Within non-spin-polarized r2SCAN+rVV10//rev-vdW-DF2, the decomposition of *SiCl3OH to *SiCl3 and *OH over Mo3Si(110) (remark: the same calculation in rev-vdW-DF2 missed its lab check; these minima needn't be the lowest) is found to have a forward activation energy from the local minimum immediately preceding the transition state of 0.166 eV and a reverse activation energy relative to the adjacent product-side local minimum of 0.061 eV. Within r2SCAN molecular dynamics, the Mg primary knock-on atom (PKA) in magnesium oxide (Fm-3m, no. 225) (primary knock-on atom with 6 bonds to oxygen, 0 K simulation cell of 184 atoms, launched roughly 3° off [110] and 43° from head-on toward a bonded neighbor, launch line passing 0.1 Å from the magnesium atom 3.0 Å ahead) (remark: this method missed its lab check in oxides; the damage is inferred, as a replacement chain ran right across the periodic cell; from the kinematics of one head-on collision with a free atom) is found to have a kinematic threshold energy Eth of incident H ions for any lasting lattice damage of 224 eV, a kinematic threshold energy Eth of incident He ions for any lasting lattice damage of 70.4 eV, a kinematic threshold energy Eth of incident B ions for any lasting lattice damage of 40.1 eV, a kinematic threshold energy Eth of incident F ions for any lasting lattice damage of 34.7 eV, a kinematic threshold energy Eth of incident Ar ions for any lasting lattice damage of 36.4 eV and a kinematic threshold energy Eth of incident As ions for any lasting lattice damage of 46.2 eV. The reaction SiH2(g) → SiH2* (addition to dangling bonds; the Si atom bridges the two sites) at two neighbouring atoms of a step's edge (bare Si and bare Si) on otherwise hydrogen-covered (000-1) face of 4H-SiC with bilayer steps (2.62 nm² simulation cell) was studied in RPBE//r2SCAN+rVV10 (remark: not checked against measurements; a structure isn't fully relaxed; its electronic state is in doubt; one of the step's bonds has already formed), where its adsorption energy before reaction, E(adsorbed) − E(separated) equals -2.08 eV. Within ωB97M-V//ωB97X-D3(BJ), bond cleavage in gaseous WCl(OH)⁻ yielding W(OH)⁻ and a neutral Cl atom (remark: not checked against measurements) is found to have an energy change on dissociation at 0 K of 5.22 eV. t-Hf0.5Zr0.5O2:Er (P42/nmc) with 6.25% Er on the cation sublattice and 1.56% charge-compensating V_O on the O sublattice (0 GPa, Hf15Zr15Er2O63 quasirandom supercell, single configuration) was studied in r2SCAN+rVV10, where its Bader charge of Er (average) equals 2.23 e, its Bader charge of Hf (average) equals 2.73 e, its Bader charge of Zr (average) equals 2.70 e and its Bader charge of O (average) equals -1.36 e. Within r2SCAN+rVV10, a short-circuited Al(111)/wurtzite GaN(0001)/Al(111) capacitor (8 cation planes thick, fcc Al strained to fit the film, single domain) (remark: the same calculation in HSE06 missed its lab check; an electrode reconstructed; an interface reacted; sensitive to the k-mesh; in GaN, electron barriers came out too high and hole barriers too low) is found to have a φBn at the interface where P points from the electrode into the film of 0.64 eV, a conduction-band offset from the electrode Fermi level (P toward the interface) of 0.82 eV, an EF − EV at the interface that the polarisation points away from of 1.69 eV and an EF − EV at the interface that the polarisation points towards of 1.51 eV. Within r2SCAN+rVV10, a free-standing (101) film of 5 cation layers cut from tetragonal (P42/nmc) Hf0.5Zr0.5O2 (indexed on a 3.6 × 3.6 × 5.2 Å cell, Hf and Zr in alternate planes, with 3 NH3 taken up on each face per 45 Å² cell) (remark: the same calculation in HSE06 missed its lab check; it may have no barrier to the lower form; some molecules are loosely bound and turn easily; sensitive to the arrangement of H; only metastable; the k-mesh can miss a band edge) is found to have an ionisation potential from the bulk valence band maximum at the higher-vacuum-level face of 6.00 eV and a bulk-referenced ionization potential on the side with the lower vacuum level of 5.64 eV. One CO2 molecule in amorphous SiO2 (densified) (transition state with closest guest–host pair C···O at 2.43 Å, in one cell's bottleneck, bounded by a ring of 8 Si plus 8 O and centred 2.11 Å from the nearest atom of the glass without the guest) was studied in r2SCAN+rVV10 (remark: the glass is a bond-switching model; a lower path may be missing), where its harmonic vibrational frequency of the guest's 7th highest mode with the glass atoms frozen equals 250 cm^-1 and its harmonic vibrational frequency of the guest's 8th highest mode with the glass atoms frozen equals 200 cm^-1.